Simulation summary

Q: What does DFT-r2SCAN give for monoclinic scandium gallium sulfide ScGaS3 in Cc?
A: The reflectivity at 58.4 nm (TDDFT) is 6.2 %, the reflectivity at 30.4 nm (TDDFT) is 0.32 %, the TDDFT absorption depth at 58.4 nm is 21.0 nm and the TDDFT absorption depth at 30.4 nm is 29.7 nm.

Task: estimate the DFT (LDA) result for tetragonal Re4RuAl3 intermetallic in P4/mmm.
Answer: reflectivity at 58.4 nm (TDDFT) 32.2 %, reflectivity at 30.4 nm (TDDFT) 0.21 %, TDDFT absorption depth at 58.4 nm 6.5 nm and TDDFT absorption depth at 30.4 nm 44.1 nm